Calculated properties

[r2SCAN ΔSCF on r2SCAN+rVV10 geometries] hydroxylated m-ZrO2(-111) slab with 4.5 bridge-bonded OH per nm² of surface, surface O atom (bonded to Zr, and to Mo of the adsorbate; 0.8 Å above the adsorbate-free surface's top heavy atom) beside the adsorbed product of the step O-H* + MoO2Cl2 → O-MoO2Cl* + HCl, at a coverage of 0.75/nm² (remark: its lab check passed, but had no case like this; the product may have lower forms): oxygen 1s ionisation energy referred to the adsorbate-free surface's vacuum level after calibration against a single measured line = 535.47 eV, binding energy offset of the oxygen 1s photoemission peak from the substrate's own peak = 0.81 eV, initial-state contribution to the O 1s core-level shift relative to the substrate peak = 0.98 eV, final-state term of ΔE_B(O 1s) relative to the substrate peak = -0.17 eV
[LAK ΔSCF on r2SCAN geometries] TiN(001)/m-ZrO2(010)/TiN(001) (+5.5 O/nm²), O atom (bonded to 1 Ti at 1.78 Å and 1 Zr at 2.04 Å with an angle of 149°; 2.0 Å from the defect's centre; 2.0 Å into the monoclinic ZrO2(010) from the electrode's outer plane) at a Ti vacancy (in the electrode's outer plane) in a stack (remark: atoms' shifts narrowly missed their lab check; one small model of the interface; includes a wider rearrangement of the stack; atoms move off their sites; the oxide's binding energies are probably too high): O 1s core-level binding energy referenced to E_F and calibrated against one experimental peak = 530.24 eV